Relaxed structures from a DFT study of a Si vacancy near the interface of SiO2 on 4H-SiC(1-100)

They can include metastable forms and reference structures, such as a clean host or a free molecule. Learned potentials proposed many of the starting structures, and made any amorphous part.

A periodic cell (C80H4O69Si111, charge +2), relaxed in r2SCAN:
264
Lattice="12.3112 0 0 0 10.0772 0 -0.1149 0.7693 25.09" pbc="T T T"
Si 7.635 5.169 0.179
Si 4.543 5.275 0.168
C 7.776 7.074 0.211
C 1.505 7.18 0.241
C 4.623 7.189 0.158
H 3.05 10.028 0.185
Si 10.763 5.143 0.344
Si 1.494 5.29 0.31
C 10.756 7.035 0.371
Si 6.114 2.693 1.141
Si 3.042 2.782 1.118
C 9.167 4.543 1.133
C 6.09 4.576 1.059
Si 3.073 7.758 1.123
Si 6.18 7.771 1.054
Si -0.001 2.652 1.163
Si 9.201 2.699 1.232
C 0.002 4.536 1.18
C 3.049 4.674 1.189
Si 9.231 7.759 1.2
Si 12.297 7.758 1.178
C 3.061 9.627 1.21
C 12.252 9.638 1.204
C 6.19 9.654 1.174
C 9.214 9.654 1.195
Si 1.514 0.194 2.04
Si 4.614 0.202 2.019
C 1.543 2.085 2.042
C 4.566 2.099 2.012
Si 7.689 0.19 2.099
Si 10.744 0.187 2.104
C 7.651 2.086 2.081
C 10.76 2.081 2.088
Si 3.061 5.247 2.944
Si 6.127 5.215 2.873
Si 9.195 5.213 2.914
Si 12.295 5.199 2.945
C -0.01 7.1 2.949
C 3.071 7.136 2.925
C 6.17 7.116 2.865
C 9.229 7.109 2.96
Si 1.528 2.706 3.815
Si 4.588 2.707 3.796
Si 7.667 2.707 3.832
Si 10.754 2.705 3.839
C 1.524 4.593 3.849
C 4.598 4.595 3.813
C 7.661 4.595 3.814
C 10.742 4.591 3.829
Si 1.529 7.74 3.817
Si 4.625 7.746 3.777
Si 7.688 7.736 3.817
Si 10.767 7.729 3.839
C 1.518 9.63 3.839
C 4.621 9.635 3.813
C 7.702 9.624 3.871
C 10.762 9.62 3.883
Si -0.006 0.19 4.73
Si 3.073 0.18 4.679
Si 6.152 0.185 4.708
C -0.015 2.081 4.73
C 3.056 2.072 4.712
C 6.127 2.078 4.701
C 9.216 2.083 4.737
Si 9.236 0.187 4.761
Si 1.514 5.218 5.613
Si 4.603 5.215 5.581
Si 7.672 5.229 5.589
Si 10.744 5.224 5.598
C 1.525 7.114 5.617
C 4.621 7.112 5.577
C 7.695 7.122 5.609
C 10.765 7.116 5.626
Si 3.061 2.692 6.472
Si 6.136 2.702 6.458
Si 9.209 2.716 6.496
Si 12.275 2.707 6.489
C 3.053 4.578 6.505
C 6.13 4.587 6.475
C 9.214 4.605 6.504
C 12.279 4.597 6.517
Si -0.016 7.73 6.502
Si 3.084 7.713 6.463
Si 6.156 7.738 6.475
Si 9.234 7.75 6.51
C 3.09 9.604 6.478
C 6.166 9.626 6.488
C 0 9.617 6.563
C 9.266 9.64 6.567
C 4.597 2.064 7.334
Si 1.572 10.249 7.308
Si 4.63 10.251 7.34
C 1.496 2.039 7.383
C 7.671 2.082 7.37
C 10.755 2.107 7.414
Si 7.697 10.268 7.384
Si 10.801 0.231 7.465
Si 6.123 5.215 8.237
Si 3.045 5.167 8.289
Si 9.214 5.237 8.281
Si 12.255 5.208 8.297
C 3.085 7.087 8.263
C 6.163 7.108 8.252
C -0.02 7.15 8.311
C 9.249 7.153 8.304
Si 4.579 2.685 9.078
Si 7.643 2.718 9.129
C 7.654 4.604 9.114
Si 1.565 7.668 9.131
Si 4.647 7.706 9.145
C 4.615 9.592 9.103
Si 1.435 2.603 9.154
Si 10.712 2.697 9.195
C 1.449 4.52 9.178
C 4.597 4.574 9.18
C 10.731 4.593 9.241
Si 7.686 7.743 9.172
Si 10.76 7.786 9.246
C 7.703 9.631 9.162
C 10.924 9.751 9.351
C 3.01 1.995 9.915
C 6.09 2.065 9.97
C 9.164 2.092 10.05
Si 3.085 10.186 9.958
Si 6.132 10.264 10.012
Si 9.184 10.307 10.108
C 12.182 1.864 10.186
C 11.877 0.351 10.332
Si 1.454 5.217 10.925
Si 7.624 5.238 10.864
C 4.648 7.109 10.931
C 1.499 7.152 10.907
Si 4.633 5.213 10.991
Si 10.694 5.255 11.041
C 7.661 7.136 10.957
C 10.678 7.148 11.014
Si 3.008 2.697 11.618
C 12.207 9.743 11.647
Si 6.043 2.682 11.724
C 3.008 4.591 11.74
Si 12.239 7.803 11.749
C 3.005 9.562 11.726
Si 9.172 2.704 11.825
C 9.096 4.572 11.799
Si 3.093 7.69 11.768
C 6.098 9.672 11.773
C 6.184 4.551 11.871
C 12.241 4.654 11.938
Si 6.151 7.795 11.854
Si 9.139 7.813 11.91
C 9.174 9.698 11.865
Si -0.049 2.746 11.997
C 4.483 2.089 12.583
Si 1.506 10.26 12.611
Si 4.536 10.283 12.623
C 1.589 2.066 12.672
C 7.571 2.118 12.651
Si 7.594 10.332 12.708
C 10.686 2.106 12.774
Si 10.676 10.325 12.812
O 8.673 4.95 13.166
O 3.258 6.931 13.216
O -0.043 7.171 13.261
Si 2.971 5.34 13.458
O 6.354 7.494 13.477
O 8.942 7.567 13.534
Si 7.128 4.455 13.554
Si 0.063 5.567 13.626
H 10.603 2.482 13.804
O 7.273 2.837 13.897
O 2.113 2.501 13.967
H 4.485 9.784 14.014
Si 3.759 2.775 14.14
O 1.586 9.631 14.095
O 1.541 5.265 14.188
O 7.567 9.718 14.212
O 3.993 4.404 14.306
O 10.856 9.758 14.312
Si 7.62 8.086 14.376
O 11.355 5.182 14.803
O 6.633 5.13 14.89
O 4.237 2.091 15.485
Si 1.725 8.998 15.602
O 2.765 7.75 15.696
Si 11.174 9.412 15.891
O 7.622 7.817 15.959
O 0.215 8.515 15.961
O 11.006 3.144 16.422
Si 11.313 4.734 16.373
Si 6.087 5.186 16.417
O 5.042 6.426 16.42
O 9.92 8.708 16.58
O 2.274 10.149 16.612
O 11.504 0.668 16.706
Si 3.954 7.54 16.807
Si 4.182 2.857 16.924
O 5.468 3.806 16.985
O 2.93 3.875 17.035
O 4.582 9.045 17.049
O 0.437 4.97 17.121
O 10.094 5.492 17.085
O 7.391 5.32 17.303
Si 8.486 8.376 17.265
Si 11.678 2.067 17.436
O 0.915 2.455 17.685
Si 3.535 10.167 17.662
Si 1.522 3.956 17.815
O 4.12 1.583 17.92
Si 8.783 5.564 18.039
O 7.755 9.666 17.962
O 3.231 7.106 18.192
O 8.676 7.175 18.368
O 11.01 2.132 18.896
O 3.084 9.595 19.108
O 8.89 4.383 19.157
O 1.826 4.359 19.346
Si 3.301 8.034 19.528
Si 8.01 10.224 19.505
O 9.582 9.792 19.61
O 7.887 1.804 19.786
O 4.793 7.847 20.115
Si 8.56 3.262 20.321
O 11.681 8.159 20.351
Si 11.281 2.166 20.501
O 2.076 7.613 20.465
O 7.01 9.33 20.474
Si 10.666 9.384 20.737
Si 1.214 4.344 20.847
O 11.537 0.65 21.024
O 0.215 3.08 20.959
Si 6.094 8.082 21.046
O 9.917 2.806 21.085
O 0.39 5.735 21.052
Si 0.602 7.343 21.065
O 6.91 6.681 21.214
O 7.783 4.19 21.441
O 2.437 4.143 21.931
O 9.674 9.007 21.952
Si 7.785 5.665 22.147
O 9.223 6.449 22.343
O 5.489 8.335 22.521
O 0.619 7.891 22.578
Si 9.372 7.91 23.063
O 2.944 8.962 23.121
Si 2.748 4.5 23.477
Si 1.412 8.787 23.638
Si 4.483 8.925 23.608
O 7.304 5.486 23.708
O 0.782 10.303 23.695
O 4.099 5.412 23.755
O 4.977 10.488 23.755
O 7.662 0.899 23.872
O 10.508 0.868 23.9
O 1.464 5.412 23.908
O 8.003 8.261 23.917
H 10.702 5.488 24.026
O 10.653 8.129 24.047
Si 11.997 1.038 24.565
Si 6.186 1.115 24.559
Si 9.086 1.207 24.605
O 2.866 3.258 24.567
O -0.08 2.656 24.779
O 5.973 2.725 24.758
O 9.097 2.828 24.826

A periodic cell (C80H4O69Si111, charge +2), relaxed in r2SCAN:
264
Lattice="12.3112 0 0 0 10.0772 0 -0.1149 0.7693 25.09" pbc="T T T"
Si 7.617 5.167 0.178
Si 4.521 5.277 0.17
C 7.754 7.072 0.209
C 1.483 7.179 0.24
C 4.597 7.191 0.157
H 3.016 10.032 0.194
Si 10.744 5.142 0.347
Si 1.474 5.289 0.31
C 10.736 7.035 0.377
Si 6.088 2.694 1.142
Si 3.02 2.783 1.123
C 9.147 4.54 1.133
C 6.07 4.577 1.058
Si 3.047 7.76 1.126
Si 6.152 7.772 1.051
Si 12.29 2.65 1.162
Si 9.178 2.697 1.229
C 12.295 4.534 1.182
C 3.028 4.675 1.192
Si 9.207 7.757 1.198
Si 12.277 7.757 1.181
C 3.03 9.629 1.217
C 12.228 9.636 1.205
C 6.152 9.656 1.174
C 9.184 9.652 1.192
Si 4.578 0.205 2.031
C 1.521 2.087 2.046
C 4.543 2.103 2.017
Si 1.485 0.195 2.052
Si 7.654 0.189 2.088
Si 10.717 0.185 2.096
C 7.627 2.084 2.078
C 10.738 2.079 2.085
Si 6.102 5.217 2.873
Si 9.174 5.209 2.912
Si 12.278 5.199 2.947
Si 3.039 5.251 2.948
C 3.042 7.139 2.928
C 6.135 7.117 2.863
C 9.2 7.106 2.958
C 12.28 7.1 2.952
Si 1.51 2.709 3.82
Si 4.563 2.712 3.799
Si 7.642 2.704 3.829
Si 10.736 2.703 3.836
C 4.578 4.603 3.818
C 7.64 4.591 3.809
C 10.723 4.588 3.826
Si 1.504 7.745 3.827
Si 7.651 7.73 3.806
Si 10.741 7.726 3.832
Si 4.588 7.753 3.787
C 4.571 9.642 3.829
C 1.504 4.597 3.855
C 1.483 9.634 3.853
C 7.652 9.619 3.856
C 10.728 9.617 3.872
Si 3.024 0.191 4.726
Si 6.105 0.187 4.708
Si 9.188 0.178 4.718
Si 12.263 0.19 4.733
C 3.037 2.086 4.718
C 6.104 2.079 4.701
C 9.196 2.071 4.731
C 12.275 2.082 4.731
Si 1.503 5.227 5.62
Si 4.581 5.232 5.587
Si 7.649 5.216 5.583
Si 10.734 5.218 5.594
C 1.499 7.122 5.625
C 4.578 7.13 5.59
C 7.652 7.108 5.594
C 10.74 7.11 5.62
Si -0.029 2.708 6.49
Si 3.047 2.718 6.476
Si 6.114 2.704 6.457
Si 9.193 2.693 6.492
C 3.047 4.608 6.517
C 6.116 4.59 6.475
C 9.207 4.579 6.492
C 12.261 4.598 6.519
Si 6.117 7.74 6.474
Si 9.189 7.716 6.473
Si 12.272 7.732 6.504
Si 3.039 7.75 6.5
C 3 9.641 6.542
C 6.102 9.628 6.488
C 9.177 9.607 6.507
C 12.255 9.619 6.565
C 4.584 2.083 7.344
Si 10.692 10.255 7.342
Si 1.463 0.229 7.443
C 1.497 2.1 7.376
C 7.657 2.068 7.359
C 10.754 2.051 7.423
Si 4.568 10.267 7.366
Si 7.635 10.256 7.358
Si 6.124 5.219 8.236
Si 3.05 5.233 8.3
Si 9.218 5.178 8.269
Si 12.271 5.21 8.299
C 6.131 7.111 8.251
C 9.193 7.094 8.262
C 3.029 7.152 8.303
C 12.264 7.152 8.313
Si 1.529 2.682 9.138
Si 4.615 2.718 9.089
Si 7.674 2.694 9.116
C 7.667 4.58 9.11
C 4.578 9.618 9.137
C 7.666 9.61 9.127
Si 10.796 2.627 9.207
C 10.764 4.544 9.238
C 1.486 4.576 9.183
C 4.614 4.605 9.183
Si 4.616 7.731 9.159
Si 7.656 7.724 9.154
Si 10.689 7.669 9.166
Si 1.492 7.786 9.212
C 1.344 9.749 9.332
C 3.089 2.065 9.948
C 9.234 2.034 10.018
C 6.13 2.069 9.97
Si 9.185 10.237 10.006
Si 6.127 10.268 10.01
Si 3.095 10.267 10.073
C 0.107 1.868 10.182
C 0.398 0.357 10.324
Si 1.512 5.236 10.942
Si 7.663 5.23 10.855
C 1.561 7.127 10.947
C 4.69 7.12 10.943
C 7.702 7.129 10.937
Si 4.673 5.226 11
Si 10.751 5.241 11.025
C 10.742 7.177 10.97
Si 3.076 2.726 11.648
C 0.071 9.743 11.646
Si 6.096 2.683 11.725
Si 0.027 7.806 11.743
Si 9.241 2.684 11.797
C 3.061 4.604 11.769
C 9.149 4.567 11.774
Si 3.153 7.705 11.802
Si 6.201 7.8 11.846
C 3.124 9.58 11.822
C 6.173 9.676 11.768
C 9.289 9.675 11.777
C 6.234 4.551 11.871
C -0.019 4.656 11.937
Si 9.198 7.803 11.874
Si 0.022 2.749 11.993
C 4.552 2.101 12.614
C 7.641 2.115 12.623
C 1.66 2.066 12.703
C 10.755 2.1 12.732
Si 1.643 10.256 12.707
Si 4.645 10.29 12.691
Si 7.695 10.331 12.652
Si 10.824 10.321 12.707
O 8.734 4.916 13.149
O 3.323 6.945 13.25
O -0.05 7.176 13.254
Si 7.185 4.437 13.547
Si 3.018 5.357 13.481
O 6.417 7.504 13.468
O 9.006 7.547 13.494
Si 0.095 5.576 13.623
H 10.655 2.449 13.771
O 7.346 2.816 13.881
O 2.172 2.521 13.996
H 4.673 9.824 14.091
Si 3.82 2.792 14.168
O 1.575 5.293 14.188
O 1.671 9.659 14.191
O 7.701 9.72 14.155
O 10.95 9.739 14.221
O 4.033 4.423 14.34
Si 7.698 8.089 14.344
O 11.391 5.187 14.802
O 6.67 5.107 14.878
O 4.292 2.096 15.511
O 2.807 7.738 15.739
Si 1.766 8.984 15.676
Si 11.219 9.428 15.82
O 7.671 7.833 15.928
O 0.241 8.505 15.969
O 11.032 3.17 16.434
Si 11.366 4.752 16.374
Si 6.139 5.182 16.412
O 5.097 6.424 16.44
O 9.946 8.767 16.526
O 11.565 0.703 16.601
O 2.303 10.122 16.703
Si 4.005 7.532 16.839
Si 4.241 2.854 16.953
O 5.528 3.807 17.006
O 2.989 3.872 17.063
O 0.5 4.979 17.103
O 10.168 5.528 17.102
O 4.63 9.037 17.087
Si 8.528 8.404 17.235
O 7.463 5.329 17.266
Si 11.718 2.065 17.405
O 0.95 2.464 17.669
Si 3.59 10.158 17.717
Si 1.566 3.959 17.813
O 4.178 1.578 17.949
O 7.779 9.681 17.941
Si 8.837 5.588 18.027
O 3.269 7.098 18.216
O 8.721 7.204 18.337
O 11.048 2.068 18.866
O 8.921 4.404 19.148
O 3.152 9.59 19.168
O 1.849 4.363 19.348
Si 8.017 10.23 19.491
Si 3.323 8.016 19.559
O 9.584 9.789 19.612
O 7.899 1.813 19.766
O 4.805 7.8 20.155
Si 8.581 3.271 20.3
O 11.675 8.143 20.346
Si 11.301 2.14 20.473
O 2.071 7.603 20.464
O 7.006 9.336 20.455
Si 10.666 9.372 20.736
Si 1.219 4.335 20.84
O 0.231 3.06 20.928
O 9.941 2.8 21.046
O 0.388 5.721 21.047
O 11.542 10.711 21.027
Si 0.597 7.33 21.062
Si 6.11 8.087 21.061
O 6.939 6.694 21.231
O 7.808 4.192 21.429
O 2.43 4.135 21.937
O 9.671 8.996 21.95
Si 7.802 5.659 22.152
O 9.24 6.439 22.361
O 5.501 8.356 22.534
O 0.606 7.882 22.573
Si 9.373 7.907 23.069
O 2.926 8.952 23.113
Si 2.732 4.497 23.482
Si 1.393 8.781 23.635
Si 4.465 8.928 23.606
O 7.303 5.475 23.706
O 0.76 10.297 23.694
O 4.082 5.411 23.758
O 4.939 10.497 23.756
O 7.63 0.897 23.874
O 10.484 0.867 23.901
O 1.448 5.41 23.909
O 8 8.257 23.918
H 10.688 5.486 24.031
O 10.65 8.133 24.055
Si 11.975 1.034 24.564
Si 6.152 1.119 24.559
Si 9.058 1.204 24.602
O 2.847 3.256 24.574
O -0.099 2.652 24.779
O 5.946 2.729 24.758
O 9.072 2.825 24.823

A periodic cell (C80H4O69Si111), relaxed in r2SCAN:
264
Lattice="12.3112 0 0 0 10.0772 0 -0.1149 0.7693 25.09" pbc="T T T"
C 4.61 7.194 0.145
Si 7.629 5.168 0.182
Si 4.535 5.281 0.166
C 7.766 7.072 0.194
C 1.496 7.185 0.23
H 3.043 10.03 0.159
Si 10.755 5.145 0.342
Si 1.486 5.295 0.305
C 10.748 7.037 0.364
C 6.08 4.579 1.047
Si 6.168 7.775 1.042
Si 6.101 2.694 1.127
Si 12.3 2.654 1.148
Si 3.033 2.785 1.115
C 9.159 4.543 1.121
Si 3.062 7.765 1.12
C 6.172 9.658 1.143
Si 9.189 2.699 1.215
C -0.005 4.539 1.167
C 3.041 4.679 1.177
Si 9.218 7.761 1.187
Si 12.287 7.763 1.173
C 3.049 9.634 1.184
C 12.239 9.641 1.178
C 9.196 9.656 1.163
Si 1.504 0.197 2.025
Si 4.6 0.206 2.006
C 1.533 2.09 2.021
C 4.557 2.104 1.996
Si 7.668 0.192 2.073
Si 10.727 0.188 2.079
C 7.637 2.088 2.058
C 10.748 2.083 2.061
C 6.152 7.118 2.843
Si 6.113 5.219 2.867
Si 9.184 5.214 2.907
Si 12.287 5.203 2.94
Si 3.05 5.253 2.939
C 3.058 7.141 2.909
C 9.21 7.111 2.938
C 12.29 7.104 2.933
Si 1.516 2.709 3.806
Si 4.575 2.712 3.79
Si 7.653 2.708 3.819
Si 10.744 2.706 3.823
C 1.515 4.598 3.833
C 4.588 4.602 3.799
C 7.647 4.596 3.794
C 10.73 4.593 3.808
Si 1.517 7.749 3.813
Si 7.665 7.737 3.8
Si 10.75 7.734 3.825
Si 4.607 7.754 3.773
C 1.504 9.637 3.803
C 4.603 9.643 3.787
C 7.667 9.625 3.829
C 10.737 9.623 3.834
Si 3.053 0.186 4.675
Si 6.127 0.189 4.698
Si 9.203 0.184 4.709
Si 12.282 0.186 4.698
C 3.046 2.082 4.69
C 6.114 2.083 4.686
C 9.202 2.081 4.706
C 12.284 2.083 4.701
Si 1.506 5.227 5.608
Si 4.59 5.227 5.577
Si 7.657 5.227 5.578
Si 10.736 5.225 5.588
C 1.513 7.121 5.598
C 4.6 7.124 5.563
C 7.665 7.119 5.579
C 10.746 7.116 5.599
C 3.057 9.63 6.448
Si 3.042 2.703 6.465
Si 6.123 2.705 6.457
Si 9.206 2.705 6.482
Si 12.275 2.71 6.476
C 3.051 4.593 6.488
C 6.119 4.593 6.462
C 9.203 4.593 6.473
C 12.268 4.595 6.49
Si 3.059 7.742 6.474
Si 6.133 7.747 6.469
Si 9.206 7.744 6.48
Si 12.28 7.741 6.492
C 6.132 9.635 6.474
C 9.203 9.632 6.473
C 12.279 9.629 6.466
C 4.585 2.079 7.327
Si 1.496 10.265 7.344
Si 4.585 10.261 7.349
C 1.493 2.079 7.353
C 7.663 2.082 7.353
C 10.748 2.09 7.388
Si 7.676 10.266 7.365
Si 10.759 10.274 7.363
Si 6.119 5.226 8.233
C 6.142 7.12 8.241
Si 3.058 5.213 8.277
Si 9.198 5.221 8.255
Si 12.258 5.218 8.276
C 3.069 7.103 8.259
C 9.2 7.108 8.254
C 12.271 7.107 8.275
C 1.649 9.556 9.023
C 10.604 9.574 9.046
Si 1.497 2.675 9.128
Si 4.59 2.703 9.085
Si 7.657 2.709 9.125
C 7.651 4.596 9.099
Si 4.617 7.734 9.145
C 4.595 9.618 9.118
C 7.685 9.636 9.139
Si 10.729 2.693 9.182
C 1.483 4.59 9.155
C 4.606 4.592 9.17
C 10.726 4.608 9.212
Si 1.498 7.732 9.154
Si 10.741 7.741 9.181
Si 7.677 7.751 9.152
C 3.05 2.051 9.928
C 6.105 2.074 9.964
C 9.187 2.088 10.032
Si 3.032 10.238 10.032
Si 6.127 10.271 10.004
Si 9.246 10.291 10.074
C -0.027 2.312 10.152
Si 7.644 5.247 10.847
Si 1.476 5.248 10.93
C 1.509 7.143 10.936
C 4.659 7.124 10.932
C 7.682 7.145 10.937
Si 4.642 5.23 10.986
Si 10.721 5.272 11.028
C 10.716 7.17 10.99
Si 3.027 2.715 11.628
Si 6.062 2.686 11.719
Si 9.208 2.701 11.807
C 3.03 4.603 11.751
C 9.118 4.578 11.778
Si 3.101 7.714 11.78
Si -0.035 7.812 11.823
Si 6.173 7.81 11.834
C 3.063 9.583 11.804
C 6.136 9.684 11.765
C 6.203 4.56 11.857
C -0.048 4.667 11.944
Si 9.181 7.836 11.877
C 9.228 9.712 11.853
Si -0.024 2.756 11.984
C -0.022 9.613 12.146
C 4.512 2.102 12.6
C 7.598 2.128 12.636
C 1.614 2.074 12.68
Si 1.569 10.25 12.738
Si 4.587 10.285 12.658
Si 7.647 10.337 12.679
C 10.715 2.119 12.756
Si 10.753 10.321 12.854
O 8.692 4.954 13.151
O 3.274 6.941 13.235
O 12.217 7.099 13.311
Si 7.147 4.461 13.526
Si 2.987 5.349 13.463
O 6.387 7.496 13.461
O 8.978 7.57 13.508
Si 0.076 5.516 13.636
H 10.621 2.527 13.772
O 7.301 2.848 13.889
O 2.129 2.566 13.97
Si 3.773 2.792 14.141
H 4.643 9.823 14.058
O 1.562 5.262 14.211
O 7.598 9.723 14.191
O 4.012 4.422 14.332
Si 7.659 8.095 14.339
O 1.867 9.812 14.282
O 10.693 9.909 14.454
O 11.377 5.084 14.818
O 6.636 5.135 14.866
O 4.211 2.085 15.501
Si 1.782 9.035 15.687
O 2.796 7.757 15.761
O 7.665 7.811 15.933
O 0.239 8.568 15.903
Si 11.168 9.427 15.927
Si 11.334 4.674 16.382
Si 6.11 5.169 16.392
O 11.025 3.084 16.463
O 5.084 6.425 16.477
O 9.98 8.631 16.655
Si 3.99 7.54 16.847
O 2.267 10.089 16.834
O 11.502 0.595 16.887
Si 4.202 2.842 16.934
O 5.486 3.795 16.974
O 2.956 3.861 17.098
O 0.452 4.928 17.14
O 10.132 5.445 17.119
O 4.63 9.038 17.119
O 7.435 5.257 17.263
Si 8.511 8.335 17.255
Si 11.697 2.036 17.499
O 0.94 2.421 17.726
Si 1.534 3.926 17.841
Si 3.598 10.155 17.767
O 4.181 1.582 17.958
Si 8.799 5.524 18.033
O 7.777 9.629 17.963
O 3.249 7.114 18.231
O 8.658 7.13 18.368
O 11.033 2.188 18.957
O 8.888 4.357 19.175
O 3.225 9.599 19.246
O 1.805 4.334 19.378
Si 8.023 10.199 19.497
Si 3.347 8.01 19.579
O 9.601 9.798 19.612
O 7.891 1.779 19.789
O 4.831 7.744 20.153
Si 8.56 3.236 20.334
O 11.705 8.161 20.336
O 2.096 7.599 20.49
O 7.022 9.308 20.472
Si 11.282 2.169 20.556
Si 10.682 9.376 20.733
Si 1.206 4.341 20.877
O 0.202 3.085 21.047
O 11.546 10.719 21.045
O 9.899 2.78 21.132
O 0.386 5.737 21.064
Si 0.613 7.343 21.07
Si 6.123 8.057 21.066
O 6.949 6.668 21.238
O 7.778 4.165 21.451
O 2.449 4.15 21.935
O 9.681 8.97 21.93
Si 7.808 5.638 22.163
O 9.249 6.417 22.352
O 5.501 8.336 22.529
O 0.61 7.901 22.575
Si 9.38 7.889 23.058
O 2.938 8.959 23.103
Si 2.75 4.51 23.482
Si 1.408 8.793 23.637
Si 4.476 8.927 23.603
O 4.101 5.42 23.747
O 7.312 5.467 23.711
O 0.777 10.31 23.675
O 4.964 10.496 23.724
O 7.647 0.903 23.842
O 10.497 0.875 23.875
O 1.464 5.423 23.897
O 8.003 8.243 23.893
H 10.7 5.493 24.024
O 10.655 8.132 24.038
Si 6.172 1.12 24.538
Si 11.986 1.041 24.55
Si 9.072 1.208 24.584
O 2.864 3.262 24.558
O 5.96 2.729 24.737
O -0.09 2.66 24.756
O 9.081 2.83 24.803
